Calculated properties

Q: What does ωB97M-V//r²SCAN+rVV10 give for the reaction O-H* + InMe3 → O-InMe2* + CH4 (InMe3 = trimethylindium) at a full inhibitor layer of aniline (bound by aniline + OH* → C6H6N* + H2O; 4.2 per nm²) on amorphous HfO2 with 6.7 OH/nm² (A = 1.19 nm² per cell) (remark: not checked against measurements; one patch of a glass that a learned potential made)?
A: The energy of the transition state with respect to the separated reactants is 0.82 eV, the reaction barrier from the adsorbed state is 1.54 eV, the inhibitor-induced shift in transition-state energy (inhibited minus uninhibited surface, each at its best site) is 1.41 eV, the reaction energy before product desorption, relative to the separated reactants is -1.16 eV and the net reaction energy with reactants and products at infinite separation is -1.58 eV.

Task: estimate the r²SCAN+rVV10 result for the reaction Ru(EtCp)2 → Ru(EtCp)* + EtCp* (Ru(EtCp)2 = bis(ethylcyclopentadienyl)ruthenium) at a full inhibitor layer of 1,2-ethanedithiol (bound by ethanedithiol → C2H5S2* + ½ H2; 6.1 per nm²) on bare Cu(111) (1.48 nm² cell) (remark: not checked against measurements; a surface atom is drawn up, over an unknown barrier; from a constrained structure, not a true saddle).
Answer: energy of the transition state with respect to the separated reactants 2.65 eV and reaction barrier from the adsorbed state 3.39 eV

Q: What does rev-vdW-DF2//r²SCAN+rVV10 give for the reaction [C4H12O3Si]* + Mo(CO)6 → [C4H12O3Si]Mo(CO)5* + CO at a full inhibitor layer of butyltrihydroxysilane (bound by Si(nBu)(OH)3 → SiC4H11O3* + ½ H2; 5.2 per nm²), less one molecule per cell, on bare (110) face of molybdenum (A = 1.54 nm² per cell) (remark: not checked against measurements; from a constrained structure, not a true saddle; the reference layer relaxed to a lower form)?
A: The energy of the transition state with respect to the separated reactants is 4.63 eV and the reaction barrier from the adsorbed state is 5.01 eV.

Task: estimate the r²SCAN+rVV10 result for the reaction O-H* + Ni(dmap)2 → O-Ni(dmap)* + Hdmap (Ni(dmap)2 = bis(1-dimethylamino-2-propoxo)nickel) at a full inhibitor layer of (dimethylamino)trimethylsilane (bound by SiMe3(NMe2) + H* → SiC3H9* + C2H7N; 0.7 per nm²) on methylated amorphous SiO2 (a model of SiOCH), with 2.8 Si-CH3 and 1.4 OH per nm² (1.45 nm² cell) (remark: not checked against measurements; an unconfirmed saddle; one patch of a glass that a learned potential made; the slab may have a lower form).
Answer: energy of the transition state with respect to the separated reactants -0.14 eV, reaction barrier from the adsorbed state 0.75 eV and inhibitor-induced shift in transition-state energy (inhibited minus uninhibited surface, each at its best site) 0.74 eV

Task: estimate the rev-vdW-DF2//r²SCAN+rVV10 result for the reaction Ru(tmm)(CO)3 → Ru(tmm)(CO)2* + CO* (Ru(tmm)(CO)3 = tricarbonyl(trimethylenemethane)ruthenium) at a full inhibitor layer of 1,2-ethanedithiol (bound by ethanedithiol → C2H5S2* + ½ H2; 3.4 per nm²) on bare TiN(100) (1.78 nm² cell) (remark: not checked against measurements; an unconfirmed saddle; its electronic state is in doubt; the reference layer relaxed to a lower form).
Answer: energy of the transition state with respect to the separated reactants 1.35 eV, reaction barrier from the adsorbed state 1.72 eV and inhibitor-induced shift in transition-state energy (inhibited minus uninhibited surface, each at its best site) 1.65 eV

Q: What does rev-vdW-DF2//r²SCAN+rVV10 give for the reaction MoCl5 → MoCl5* (between the inhibitors) at a full inhibitor layer of butanethiol (bound by BuSH → C4H9S* + ½ H2; 6.1 per nm²), less one molecule per cell, on bare (110) face of tungsten (A = 1.48 nm² per cell) (remark: not checked against measurements; the inhibitors move aside, over an unknown barrier; the reference layer relaxed to a lower form; the top may be a constrained point on the way into the layer)?
A: The energy of the transition state with respect to the separated reactants is -0.99 eV.

Q: What does r²SCAN+rVV10 give for the reaction O-[C3H9Si]* + MoO2Cl2 → O-MoOCl2(O[C3H9Si])* at a full inhibitor layer of (dimethylamino)trimethylsilane (bound by SiMe3(NMe2) + H* → SiC3H9* + C2H7N; 3.4 per nm²) on Si(100)-(2×1) surface with one OH and one H per dimer and all OH groups aligned on one side of the row (A = 1.18 nm² per cell) (remark: not checked against measurements; an electron may have moved between the precursor and the surface)?
A: The energy of the transition state with respect to the separated reactants is 2.01 eV and the reaction barrier from the adsorbed state is 2.35 eV.

Task: estimate the r²SCAN+rVV10 result for the reaction Ru(acac)2(CO)2 → Ru(acac)(CO)2* + acac* (Ru(acac)2(CO)2 = bis(acetylacetonato)dicarbonylruthenium) at a full inhibitor layer of acetic acid (bound by AcOH → C2H3O2* + ½ H2; 7.6 per nm²), less one molecule per cell, on bare (0001) face of ruthenium (A = 1.57 nm² per cell) (remark: not checked against measurements; a surface atom is drawn up, over an unknown barrier; from a constrained structure, not a true saddle; its electronic state is in doubt).
Answer: energy of the transition state with respect to the separated reactants 5.01 eV, reaction barrier from the adsorbed state 5.96 eV and inhibitor-induced shift in transition-state energy (inhibited minus uninhibited surface, each at its best site) 8.51 eV